Computed values

compound	symmetry	case	method	remark	magnetization M [μ_B/atom]
strontium iron tantalum oxide Sr₂FeTaO₆	P2₁/c	(010) slab, 5.6 Å film	DFT-HSE06	not the ground state	0.5
corundum-type vanadium sesquioxide(112̄0) surface	-	7.2 Å film	DFT-PBEsol	-	0.1